Simulation summary

compound	space group	case	theory	remark	theoretical energy gap [eV]	experiment
tetragonal Ca3Zr3Sn2C2	P-4m2, #115	(100) in-plane biaxial strain of +1%	PW91	-	0.00	-
orthorhombic La2YAl3O9	Cmmm, #65	(001) in-plane biaxial strain of +2.4%	optB88-vdW	-	2.90	-
rhombohedral InB3P2Sb2	R3m, #160	-	DFT-PBE	-	0.00	-
orthorhombic Ag2Co2AlGaO6	Pmm2, #25	-	RPBE	not the ground state	0.00	-
tetragonal GeSiO4	P-421m, #113	(001) in-plane biaxial strain of +1.2%	revPBE	-	2.77	-
rhombohedral ScInAl2O6	R3, #146	constrained to the ScTiAl2O6 lattice	DFT-PBE	-	3.73	-
hexagonal Ti4ZnPbC2	P-6m2, #187	uniaxial [11-20] strain of -3%	DFT-PBE	-	0.00	-
Sc2In2Al3N7	R3m	-	DFT (r2SCAN)	-	1.31	-
rhombohedral MgZr	R-3m, #166	-	DFT-PBEsol	-	0.00	-
In2TeS	Fmmm	-	DFT (LDA)	-	0.00	-
thortveitite-type indium germanate	C2/m, #12	-	HSE06@PBE	-	3.76	band gap 4.43 eV
Hf3GeO8	Cmmm	-	HSE06@PBE	-	2.81	-
monoclinic Zr3Si3N8	C2, #5	-	GLLB-SC	-	3.35	-
ZnTe	F-43m	-2% biaxial strain in the (110) plane	DFT (LDA)	-	1.39	unstrained ZnTe (cubic, F-43m): band gap 2.26 eV (300 K)
KLaBiTaO6	P4mm	-	AM05	-	1.71	-
monoclinic ZnGeN2 (zinc germanium nitride)	P21/c, #14	-	HSEsol	-	2.69	ZnGeN2 (Pna21): band gap 3.4 eV (direct)